PBEsol+D3 predicts that Cd3Te2Cl2 (I213) (on the lattice of Hg3Te2Cl2) has a calculated VBM–CBM gap of 1.78 eV.
GGA-PBEsol predicts that ScPtNiZn (I-4m2) has an elastic stiffness c13 of 141.9 GPa, an elastic stiffness c33 of 212.2 GPa, an elastic stiffness c44 of 83.05 GPa, an isotropic Poisson ratio (VRH) of 0.341, a longitudinal wave velocity of the polycrystalline aggregate of 4.701 km/s and a vt (polycrystal) of 2.311 km/s.